Computed values

Rh2Ge (Pnma, No. 62), geometry optimized at the r²SCAN level, axis convention b < a < c
functional: PBEsol + Boltzmann transport with a constant mean free path
remark: not checked against measurements
transverse orbital magnetoresistance Δρ/ρ (averaged over three axes, with field times mean free path at 100 T nm): 2.8 %
transverse orbital magnetoresistance Δρ/ρ (averaged over three axes, with field times mean free path at 1000 T nm): 63 %
longitudinal orbital magnetoresistance Δρ/ρ (averaged over three axes, with field times mean free path at 100 T nm): 1.2 %
longitudinal orbital magnetoresistance Δρ/ρ (averaged over three axes, with field times mean free path at 1000 T nm): 22 %

ordered Hf0.5Zr0.5O2 (Pc, No. 7), oxygen-site vacancy paired with a fluorine dopant on an oxygen site, polar orthorhombic phase, Hf and Zr in alternate (001) planes, charge -3, on the O site with 2 Hf at 2.04 to 2.13 Å and 1 Zr at 2.17 Å and the O site with 2 Zr at 2.04 to 2.16 Å and 1 Hf at 2.13 Å, atom: F with 1 Hf at 2.14 Å, 2 Zr at 2.23 to 2.27 Å and 6 O at 2.51 to 2.77 Å, part of the defect
functional: HSE06 ΔSCF on r²SCAN geometries
remark: such values missed their lab check, which had only other elements
core-level F 1s binding-energy shift (relative to F on O's site at charge +1): -1.05 eV

H-covered 4H-SiC(11-20), neutral B atom on C's site, 1.07 nm² cell
functional: r²SCAN+rVV10
mean length of the B atom's bonds to the host (in the top atomic layer): 2.01 Å
mean length of the B atom's bonds to the host (in the second atomic layer): 1.96 Å
mean length of the B atom's bonds to the host (in the third atomic layer): 1.95 Å
mean length of the B atom's bonds to the host (in the fourth atomic layer): 1.94 Å
mean length of the B atom's bonds to the host (in the fifth atomic layer): 1.94 Å
mean length of the B atom's bonds to the host (in the top atomic layer, without that site's H): 1.95 Å

SiMe3(NHSiMe3) adsorbed on bare NiSi(010), in the setting Pnma, whose b is the shortest axis, coverage 0.44 per nm², reacted: split into SiC3H9 (on Si) and SiC3H10N (on Si), 1 Si-N bond opened
functional: r²SCAN+rVV10
remark: not checked against measurements; the thin slab distorts; the surface is metastable, as it has a lower form; other products may be lower
reactive adsorption energy from the gas (negative if exothermic): -2.10 eV